Computed values

DD-RSH-CAM gives a Fe substitutional on Y in rhombohedral yttrium oxyfluoride (remark: less sure for a partly filled d or f shell; a charge may not be stable; the carriers may be the host's own; the host's gap may be too wide; this method missed its lab check) a (2+/+) level relative to the valence band maximum of 1.78 eV and a (2+/+) level's depth below the conduction band minimum of 6.74 eV.

DFT-r2SCAN predicts that Nb migration by the vacancy mechanism in W (Im-3m) (path: the lowest for long-range travel, on W's site, paired with a vacancy of W) has an activation barrier for hopping of 1.87 eV.

LAK ΔSCF on r²SCAN geometries predicts that a Zn atom (neighbours O at 1.95, 1.96, 1.98 and 1.99 Å; nearest metal Zn at 2.81 Å; 2.31 Å from the defect) at interstitial H (charge +1; as a hydroxyl; nearest metals Zn at 2.3 Å, Zn at 2.4 Å, Zn at 2.6 Å, Zn at 2.6 Å and Zn at 2.6 Å) in amorphous In-Zn mixed oxide with a molar In-to-Zn ratio of 1:2 (remark: not checked against measurements; a learned potential made the glass; without the cell's charged background, about 0.2 eV higher per unit of positive charge) has a Zn 2p XPS binding energy shift vs. the mean over Zn atoms in the defect-free film of 0.50 eV.

r²SCAN+rVV10 predicts that the etch step (*Cl)(*SH)2ZnCl → the surface without it + ZnCl2(g) (ZnCl2 leaving; once the site has reacted with 2 HCl) on bare ZnS(110) of the F4̄3m zinc-blende polymorph (1.22 nm^2 surface supercell) (remark: not checked against measurements) has a ΔE to the separated products of 1.24 eV.

HSE06 on r²SCAN geometries gives an O atom (bonded to 4 In; 3.00 Å from the defect) at an O vacancy (charge 0; the missing O was bonded to 3 In and 1 Zn; nearest metals In at 1.2 Å, In at 2.2 Å, In at 2.4 Å, Zn at 2.6 Å and In at 3.6 Å) in amorphous In-Zn mixed oxide with a molar In-to-Zn ratio of 2:1 (remark: such values missed their lab check; a learned potential made the glass; it may ionize in a larger cell) a ¹⁷O quadrupolar coupling constant C_Q of -2.12 MHz.

DFT (LDA) gives polar orthorhombic (Pca21) Hf0.5Zr0.5O2 with Mg on 6.25% of the cation sites and compensating vacancies on 3.12% of the O sites ((111) film biaxially strained by 0%, one Hf15Zr15Mg2O62 SQS, P reversal in 32 f.u., lowest path found, path unconstrained) (remark: not checked against measurements) a polarization reversal barrier of 20.7 meV per formula unit.

DFT-HSE06 gives Be and Zr co-doped wurtzite GaN (25% and 25% of cation sites, respectively) (cell and ions relaxed to zero stress, one Ga24Be12Zr12N48 SQS cell, single ferroelectric domain) (remark: not checked against measurements) an e33 piezoelectric coefficient of 1.84 C m⁻², an e31 piezoelectric coefficient of -0.11 C m⁻², an e15 piezoelectric coefficient of 0.00 C m⁻² and an e31,eff of a substrate-clamped thin film of -0.92 C m⁻².

DFT-HSE06 predicts that N-on-O substitution close to the Al2O3/Al0.25Ga0.75N(0001) heterointerface (depth 1.1 Å in a-Al2O3 from interface 2 with the N face (000-1) of Al0.25Ga0.75N, site with 3 Al neighbours) (remark: one site in one model; this method missed its lab check; includes rebonding) has a mass-weighted distortion ΔQ (+1/0) of 5.1 amu^½ Å.

DFT (LDA) gives layered hexagonal phase of GaN containing calcium at 16.7% and silicon at 16.7% of the cation sites, constrained to stay flat (lattice-matched in plane to wurtzite (0001), biaxially strained by -2%, one SQS supercell (Ga32Ca8Si8N48)) (remark: not checked against measurements) an energy difference from the wurtzite film, E − E_film(wurtzite) of 530.2 meV per formula unit.

r²SCAN on r²SCAN+rVV10 geometries gives an S atom (in F2S; bonded to 2 F, and to Ge of the surface) of reacted SF4 (split into F2S (on Ge) and 2 × F (on Ge)) on bare (100)-oriented germanium surface with asymmetric dimers in a primitive (2×2) pattern (surface coverage 0.78 nm⁻²) (remark: other products may be lower; less sure, as electrons probably drifted into a level that the hole pulls down) a final-state partial charge on S from Bader analysis, including the charge of the core hole of 0.83 e and a Bader electrons gained by the adsorbate upon core-hole creation (overestimates the charge transfer) of 0.93.

HISS + one-dimensional multiphonon theory with HSE06 coupling predicts that a Li–F defect pair (Li_Zn–F_O) in IGZO (InGaZnO4) (P2/m, monoclinic) (cation-ordered cell, O site with 3 In + 1 Zn neighbours and average bond length 2.12 Å, M = 2 μB at charge +2, M = 1 μB at charge +1) (remark: such values missed their lab check badly, and real capture can be far faster) has a direct nonradiative multiphonon hole capture cross section at T = 300 K, initial charge state +1 of 2.4e-20 cm².

HSE06 on r²SCAN geometries predicts that an In atom (bonded to 6 O at 2.10 to 2.31 Å) in amorphous In-Ga mixed oxide with a molar In-to-Ga ratio of 2:1 (no defects, quench #8) (remark: such values missed their lab check, which had only other elements; a learned potential made the glass) has a ¹¹⁵In NQCC (C_Q) of -161 MHz.